First-principles data

1. Mg3ZnGa4 in P-1, neutral Ga-on-Zn antisite, 32-atom cell, from the pure elements: HSE (remark: doubtful: it includes the strain energy of another functional's geometry) defect formation energy -0.07 eV
2. Mg2HfGa5 in I4/mmm: PET-OMAD-S (machine-learned potential) volume 17.2 Å³/atom
3. α-trisilicon tetranitride, selenium at the silicon position (Se(Si)) (site 1 of 2), on 1 of 12 sublattice sites: BLYP+D3 (remark: doubtful: it includes the strain energy of another functional's geometry) substitution energy 8.48 eV
4. Rb2MnI6 in Fm-3m, neutral iodine vacancy (V(I)), relative to the pure elements, supercell of 36 atoms: r²SCAN defect formation energy 0.17 eV
5. 211 MAX phase Nb2AlC, silver at the aluminum position (Ag(Al)), with 12.5% silver: r²SCAN lattice constant a 3.111 Å, lattice constant c 14.02 Å, mean distance from the doped site to its 12 nearest neighbours 3.014 Å, change in volume per atom 0.970 %
6. CsRbCaCl4, (100)-oriented film, ca. 8 Å thick, outermost calcium exchanged for strontium: r²SCAN ionization energy 6.37 eV
7. SnMoS3Se in C2/m, sheet, 2 layers: r²SCAN calculated band gap 0.00 eV
8. SnGe5C2 in Cm, P substituting for C (next to 4 Ge), 1 in 8: OFR2 density of states within about 0.4 eV of the Fermi level 0.123 states/eV per atom